First-principles data

Calculations on the band of the antisymmetric N-C stretch of CH3 bonded to N (mixed with the rock of CH3 bonded to N; 2 modes per cell) at the reacting site after the step O-SiMe3* + Sn(NMe2)4 → O-Sn(NMe2)3* + SiMe3(NMe2) (earlier: SiMe3(NMe2) binds at O-H and loses NMe2 as HNMe2) on α-cristobalite SiO2(101) slab bearing 4.9 single silanols (≡Si-OH) per square nanometer of surface (cell area 1.6 nm²) with GGA-PBEsol (remark: such values missed their lab check in r2SCAN+rVV10; the product may have lower forms) yield a mean harmonic wavenumber weighted by IR intensity of 1200 cm-1.